First-principles data

formula & symmetry & case & theory & result \\
\hline
alpha-SnO & P4/nmm & K on Sn's site next to Y on Sn's site & DFT (r2SCAN) & lowest energy found relative to the nearest pair (charge 0, 4.94 Å apart) 0.08 eV \\
beta-Ga$_{2}$O$_{3}$ & - & complex formed by a Ge dopant on a Ga site and an In dopant on a Ga site & DFT (r2SCAN) & lowest energy found relative to the nearest pair (charge +1, 4.47 Å apart) 0.01 eV \\